Simulation summary

| compound | space group | system | theory | remark | mean distance from the Ti site to its 4 nearest neighbours [Å] |
|---|---|---|---|---|---|
| Ti₃SiO₈ | C2, monoclinic | - | DFT-PBEsol | - | 1.800 |
| TiSiO4 | P63 | on the lattice of GeSiO4 | DFT-PBE | doubtful | 1.800 |
| ordered Hf₀.₅Ti₀.₅SSe | C2, monoclinic | - | DFT-PBEsol | - | 2.321 |
| TiAl₃N₄ | Pm, monoclinic | - | DFT-PBEsol | - | 1.990 |
| ordered Mg₀.₅Hg₁.₅TiSe₄ | C2, monoclinic | - | DFT-PBE | - | 2.421 |
| TiGeSi₄N₈ | Pm, monoclinic | - | DFT-PBEsol | - | 1.885 |
| Mg2GeTiO6 | Cc | - | DFT (r2SCAN) | - | 1.817 |
| TiSi₂O₆ | C222, orthorhombic | keeping the GeSi₂O₆ lattice | DFT-PBEsol | doubtful | 1.775 |
| MgZnTi2O6 | C2/c | - | DFT (r2SCAN) | - | 1.834 |